DFT results

Crystal  Space group  Method  Result
CuNi2SeS2  Cmc21  r2SCAN  nearest-neighbour Ni–S distance 2.19 angstrom; nearest-neighbour Cu–S distance 2.25 angstrom; nearest-neighbour Ni–Se distance 2.33 angstrom
Pt5GaAs  P4/mmm, tetragonal  r2SCAN  nearest-neighbour Pt–As distance 2.53 angstrom; nearest-neighbour Pt–Ga distance 2.77 angstrom; shortest Pt–Pt distance 2.77 angstrom
Ag5Au5Zn2  C2/m, monoclinic  r2SCAN  nearest-neighbour Au–Zn distance 2.70 angstrom; shortest Ag–Ag distance 2.80 angstrom; shortest Au–Au distance 2.85 angstrom
BaWN3  P1, triclinic  r2SCAN  shortest N–N distance 1.46 angstrom; nearest-neighbour W–N distance 1.77 angstrom; nearest-neighbour Ba–N distance 2.67 angstrom
CrPa4O10  P-1  r2SCAN  nearest-neighbour Cr–O distance 2.16 angstrom; nearest-neighbour Pa–O distance 2.21 angstrom
CsSrNdBr6  P-31c, trigonal  r2SCAN+rVV10  nearest-neighbour Nd–Br distance 2.90 angstrom; nearest-neighbour Sr–Br distance 3.03 angstrom; nearest-neighbour Cs–Br distance 3.57 angstrom
CaSn(PO4)2  C2/c, monoclinic  r2SCAN  nearest-neighbour P–O distance 1.50 angstrom; nearest-neighbour Sn–O distance 1.99 angstrom; nearest-neighbour Ca–O distance 2.40 angstrom
RaAc2F8  C2/m, monoclinic  r2SCAN  nearest-neighbour Ac–F distance 2.46 angstrom; nearest-neighbour Ra–F distance 2.78 angstrom
Fr3H2I  P-3m1  r2SCAN+rVV10  nearest-neighbour Fr–H distance 3.27 angstrom; nearest-neighbour Fr–I distance 3.83 angstrom
BiNb4Se8  Imm2, orthorhombic  r2SCAN  nearest-neighbour Nb–Se distance 2.52 angstrom; nearest-neighbour Bi–Se distance 2.70 angstrom
Fe5Si3  I4/mcm, tetragonal  r2SCAN  shortest Fe–Fe distance 2.30 angstrom; shortest Si–Si distance 2.30 angstrom; nearest-neighbour Fe–Si distance 2.36 angstrom
ScMgZn  P6_3/mmc, hexagonal  r2SCAN  nearest-neighbour Sc–Zn distance 2.76 angstrom; shortest Mg–Mg distance 2.92 angstrom
La2Ni3InSi4  P-4m2, tetragonal  r2SCAN  nearest-neighbour Ni–Si distance 2.35 angstrom; nearest-neighbour In–Si distance 2.60 angstrom; nearest-neighbour La–Si distance 3.14 angstrom
LiEu3(SO4)4  Pm, monoclinic  r2SCAN  nearest-neighbour S–O distance 1.45 angstrom; nearest-neighbour Li–O distance 2.02 angstrom; nearest-neighbour Eu–O distance 2.40 angstrom
RhUS3  Pnma, orthorhombic  r2SCAN  nearest-neighbour Rh–S distance 2.36 angstrom; nearest-neighbour U–S distance 2.70 angstrom
TiPd3Au4  Immm, orthorhombic  r2SCAN  nearest-neighbour Ti–Pd distance 2.72 angstrom; nearest-neighbour Pd–Au distance 2.75 angstrom; shortest Au–Au distance 2.81 angstrom